First-principles data

Compound	Space group	Method	Result
CaSr$_5$Te$_6$	C2/m, no. 12	r2SCAN + spin-orbit coupling	undoped carriers of each sign (900 K) 9e+14 per cm³
double half-Heusler InNi$_2$Ti$_2$Sb	-	HSE06 + spin-orbit coupling	undoped carriers of each sign (300 K) 8.4e+14 per cm³; undoped carriers of each sign (600 K) 8.6e+17 per cm³; undoped carriers of each sign (900 K) 1.2e+19 per cm³
monoclinic GeP	C2/m, no. 12	HSE06 + spin-orbit coupling	undoped carriers of each sign (600 K) 1.6e+15 per cm³; undoped carriers of each sign (900 K) 1.2e+17 per cm³
mohite (SnCu$_2$S$_3$)	-	HSE06 + spin-orbit coupling	undoped carriers of each sign (300 K) 7.2e+13 per cm³; undoped carriers of each sign (600 K) 7e+16 per cm³; undoped carriers of each sign (900 K) 1e+18 per cm³